Simulation summary

- chlorine-on-oxygen substitutional defect in amorphous indium-gallium-zinc oxide (In:Ga:Zn molar ratio of 2:1:2), at an O site originally bonded to Ga at 1.82 Å, In at 2.17 Å, In at 2.27 Å, In at 2.31 Å: DFT-r2SCAN (remark: a learned potential made the glass; not checked against measurements; one site in one model; in a larger cell the conduction band may take its electrons) (+1/-1) charge transition level below the CBM -1.21 eV
- β-Si3N4, defect pair of a vacancy on the nitrogen sublattice and a magnesium-for-silicon substitution, on the N site with 3 Si neighbours at a mean 1.74 Å, net spin 1 μB at charge -2 and 0 μB at charge -3: DD-r2SCAN (remark: the pair isn't bound at some charges; such barriers missed their lab check, and real ones can be far lower) ΔEb for electron capture, q = -2 (classical, from potential energy curves along the configuration coordinate) 0.09 eV, Marcus barrier height for electron trapping at the defect with charge -2 0.08 eV
- SiO2, PKA on the Si sublattice, α-quartz structure, bonded to 4 O, 180-atom cell at 0 K, kicked along [0.5 0.5 -1 -0.51], 36° from pointing at a bonded neighbour, on a line that passes 0.7 Å from the O atom 3.4 Å ahead, one trajectory after a recoil of 39.1 eV: r2SCAN molecular dynamics PKA displacement at t = 37.69 fs 2.80 angstrom, PKA displacement at t = 54.48 fs 3.31 angstrom, PKA displacement at t = 82.16 fs 3.41 angstrom, PKA displacement at t = 123.55 fs 2.29 angstrom, PKA displacement at t = 183.43 fs 0.85 angstrom, PKA displacement at t = 275.5 fs 0.87 angstrom
- amorphous InGaZnO4, Zn atom (bonded to 4 O; 3.27 Å from the defect) at an O vacancy holding two H (charge 0; as two H on metals; the missing O was bonded to 2 Ga and 1 Zn; nearest metals Ga at 1.9 Å, Zn at 2.1 Å, Ga at 2.5 Å, Ga at 3.1 Å and Zn at 3.4 Å): DFT-r2SCAN (remark: such values missed their lab check; a learned potential made the glass) zinc-67 quadrupolar coupling C_Q 25.3 MHz, ηQ 0.30
- B and Lu co-doped wurtzite AlN (4.17% and 4.17% of cation sites, respectively), stress-free, one quasi-random Al44B2Lu2N48 cell: r2SCAN+rVV10 effective coordination number (ECN) of N 3.8, average bond length of N 1.877 angstrom
- (2×1)-reconstructed Si0.5Ge0.5(100) surface with each dimer atom terminated by one fluorine atom, etch step (*Si)2SiF2 → the surface without it + SiF2(g) (SiF2 leaving; once the site has reacted with 1 F2), at the Si that starts bonded to F at 1.59, F at 1.59, Si at 2.34 and Si at 2.34 Å, whose 2.34 Å bond breaks, 1.22 nm² cell: r2SCAN+rVV10 (remark: its k-points omit Γ, so the gap may be too wide; one random arrangement of the alloy) calculated initial thin-slab band gap including surface states 1.48 eV, calculated electronic gap of the thin product slab (surface states included, no gas-phase products present) 0.74 eV
- NaCl-type Al0.67Sc0.33N with magnesium substituting for 8.33% of the cations and oxygen for 8.33% of the anions, stress-free, one quasi-random Al28Sc16Mg4N44O4 cell: DFT-PBEsol (remark: not checked against measurements) unit-cell edge length a 4.228 angstrom
- w-CoO(0001) with a bridging OH density of 5.7 × 10¹⁴ cm⁻² (Co native oxide model), reaction [C6H6N]* + Hf(NMe2)4 → NMe2* + [C6H6N]Hf(NMe2)3 (Hf(NMe2)4 = tetrakis(dimethylamido)hafnium) at a full inhibitor layer of aniline (bound by aniline + OH* → C6H6N* + H2O; 3.6 per nm²), less one molecule per cell,, 1.40 nm² cell: HSE06-D3(BJ)//r2SCAN+rVV10 (remark: not checked against measurements) overall reaction energy, separated reactants to separated products 0.23 eV
- surface dissociation step CNH* + * → CN* + H* on Si/Ti-terminated Ti5Si3(0001): RPBE//rev-vdW-DF2 (remark: not checked against measurements; its magnetic state may differ from rev-vdW-DF2's; the program warned about an electronic state) reaction energy with each species adsorbed separately -1.11 eV
- Hf(OiPr)4 adsorbed on W(110), with half a layer of O in threefold hollows (2×1), coverage 0.59 per nm², intact: rev-vdW-DF2 closest bonding distance of adsorbate Hf to surface O 2.19 angstrom
- cubic BN (#216), defect pair of a vacancy on the boron sublattice and a carbon-for-nitrogen substitution, in its lowest form at each charge: DFT-r2SCAN (remark: not checked against measurements) P_min (q = 0), lowest principal value of the elastic dipole tensor Pij (P > 0 for expansion) -0.1 eV, intermediate principal elastic dipole component, charge 0 (sign convention: positive = expansive) 9.2 eV, largest principal value of the elastic dipole tensor in charge state 0 (positive for lattice expansion) 9.2 eV
- antiperovskite Ti3InC (#221), r2SCAN structure: r2SCAN + Boltzmann transport with a constant mean free path (remark: this method missed its lab check) ordinary RH at 295 K (low-field limit, negative if electron-like) 2.23 ×10⁻¹⁰ m³/C